{"compound": "4H-SiC", "space_group": "P6_3mc", "system": "B–Sc defect pair (B_C–Sc_Si), 4H polytype, charge -1, spin 1/2, on the hexagonal site of C and the quasi-cubic site of Si, about Cs symmetry, nucleus: Si with 4 C at 1.88 to 1.89 Å, 3.28 Å from the atom with the most spin", "method": "HSE", "net spin on the atom (in its Voronoi cell) [electrons]": 0.002, "net s spin on the atom (in its PAW sphere) [electrons]": 0.001}
{"compound": "HfZrO4", "space_group": "Pc", "system": "Sr–H defect pair (Sr_Hf–H_i), polar orthorhombic phase, Hf and Zr in alternate (001) planes, charge 0, spin 1/2, about C1 symmetry, nucleus: Hf with 7 O at 2.03 to 2.25 Å, 2.09 Å from the atom with the most spin", "method": "DD-PBE0 on HSE06 geometries", "remark": "this charge is never the stable one", "net spin on the atom (in its Voronoi cell) [electrons]": -0.013}
{"compound": "monoclinic ZrO2", "space_group": "P2_1/c", "system": "F–Nb defect pair (F_O–Nb_Zr), charge 0, spin 1, on the O site with 3 Zr at a mean 2.09 Å, about C1 symmetry, nucleus: Zr with 7 O at 2.06 to 2.27 Å, 3.38 Å from the atom with the most spin", "method": "r2SCAN on HSE06 geometries", "net spin on the atom (in its Voronoi cell) [electrons]": 0.013}
{"compound": "monoclinic HfO2", "system": "Lu–Zr defect pair (Lu_Hf–Zr_Hf), charge 0, spin 1/2, about C1 symmetry, nucleus: Hf with 7 O at 2.04 to 2.20 Å, 2.11 Å from the atom with the most spin", "method": "DD-PBE0 on HSE06 geometries", "net spin on the atom (in its Voronoi cell) [electrons]": -0.015}